Computed values

HgSc4Sb4S (space group R3m) by PBEsol (remark: doubtful) -> orientationally averaged effective hole mass (harmonic average) 1.050 m0
AuTaF6 (space group P42/mcm) by PBEsol (remark: doubtful) -> orientationally averaged effective hole mass (harmonic average) 2.188 m0
ScGaCu2O4 (space group P-3m1), (1,1) superlattice by r2SCAN (remark: doubtful) -> orientationally averaged effective hole mass (harmonic average) 2.304 m0
In2Ga2AlP5 (space group Imm2) by r2SCAN -> orientationally averaged effective hole mass (harmonic average) 0.405 m0